Calculated properties

- InAs (F-43m) with Be on 6.25% of the In sites (1.1×10²¹ cm⁻³), periodic array of neutral dopants, at the undoped r2SCAN+rVV10 lattice, no spin-orbit coupling: LAK on r²SCAN geometries (remark: not checked against measurements) ε_v − ε_F 0.263 eV, energy difference between the conduction band edge and the Fermi level (E_c − E_F) 0.883 eV
- a-InGaZnO4 model prepared by cooling at 3 K/ps, O atom (bonded to 2 In, 1 Ga and 1 Zn; to 2 In and 1 Zn without the defect; 2.82 Å from the defect) at an O vacancy holding two H (charge +2; as one H on metal and a hydroxyl; the missing O was bonded to 3 In and 1 Zn; nearest metals In at 2.1 Å, In at 2.1 Å, In at 2.6 Å, Zn at 2.7 Å and Ga at 3.2 Å): HSE06 on r²SCAN geometries (remark: such values missed their lab check; a learned potential made the glass) ¹⁷O quadrupolar coupling constant C_Q -3.69 MHz
- rutile TiO2 [P42/mnm], F on O's site, charge 0, spin 1/2, about Cs symmetry, nucleus: Ti with 6 O at 1.92 to 2.00 Å, 3.5 Å from the atom with the most spin: HSE atomic spin population (Voronoi partitioning) 0.019 electrons, s contribution to the site's PAW-sphere spin magnetisation 0.001 electrons, PAW-sphere p spin population of the atom 0.001 electrons, d-orbital spin population in the atom's PAW sphere 0.019 electrons
- ethylbenzene adlayer on Mo(111), 1.55 nm² cell, PhEt: ethylbenzene: rev-vdW-DF2 (remark: not checked against measurements; lies above a mixture of thinner and denser layers in rev-vdW-DF2) mean adsorption energy (per adsorbate, negative for favorable adsorption) at a surface density of 1.3 nm⁻² -2.08 eV
- beta-silicon carbide, nearest-neighbor Vac_Si–N_C pair, 3C polytype, charge 0, spin 3/2, about C3v symmetry, nucleus: Si with 4 C at 1.84 to 1.90 Å, 1.84 Å from the atom with the most spin, mean of 6 alike: r²SCAN on HSE06 geometries (remark: a state with opposed spins is lower; not HSE06's ground state; the isotropic part lacks core polarization) Si-29 contact hyperfine constant 11.0 MHz, anisotropic ²⁹Si hyperfine constant b (A∥ = a + 2b) 0.16 MHz
- wurtzite aluminum nitride [P6_3mc], P_Al center, electrically neutral: PBEsol (partly with r²SCAN force constants) + T-matrix (remark: not checked against measurements) frequency of resonant phonon scattering 3.7 THz
- Σ11 (332) symmetrical tilt grain boundary with a [1-10] tilt axis in body-centered cubic tantalum: r²SCAN radius of the largest empty sphere, measured to the nearest atom center 2.01 Å
- Cu2O(100) surface bearing 5.6 bridging OH groups per nm², representing the native oxide of copper, bis(ethylcyclopentadienyl)ruthenium adsorbed on a full inhibitor layer of acetic acid (bound by AcOH + OH* → C2H3O2* + H2O; 5.6 per nm²), less one molecule per cell,, simulation cell cross-section 1.43 nm²: transition-state theory on optB88-vdW//r²SCAN+rVV10 (remark: not checked against measurements; with estimated vibrations) Arrhenius E_des for intact molecular desorption at 250 °C 0.82 eV, log10 of the molecular desorption rate constant in s⁻¹ at 150 °C 8.4, log10 of the molecular desorption rate constant in s⁻¹ at 250 °C 10.3, log10 of the molecular desorption rate constant in s⁻¹ at 350 °C 11.6